First-principles data

Crystal	Symmetry	Method	Remark	Result
Pb₂AgPdCa	I4̄m2	PET-OMat-S (machine-learned potential)	-	lowest zone-center optical phonon frequency (negative if imaginary) -40.87 cm⁻¹
Zn₃PbS₂Se₂	Cmm2	PBEsol+D3(BJ)	doubtful: it relaxed to a cell whose proportions differ from the given one's by over 8%	heat of formation -0.56 eV/atom